DFT results

## O vacancy with added 2 H near the interface of SiO2 on the polar faces of 4H-SiC, 3.1 Å deep in amorphous SiO2 measured from interface 1, SiO2 on the (0001) Si face of 4H-SiC
hybrid DFT (HSE06) results
remark: one site in one model; its depth differs with its charge
net spin polarization N↑ − N↓ in charge state 0: 0.00 μB

## an Al vacancy near the interface of Si3N4 on the polar faces of Al0.25Ga0.75N, 1.4 Å into the Al0.25Ga0.75N from interface 2, the N face, (000-1), of Al0.25Ga0.75N against Si3N4, at a site bonded to 4 N
hybrid DFT (HSE06) results
remark: one site in one model
net spin polarization N↑ − N↓ in charge state -1: 2 μB
closest N–N distance across the vacancy at charge -1: 1.26 Å
Hirshfeld spin population of the most spin-polarized atom, N, charge state -1: 0.88 μB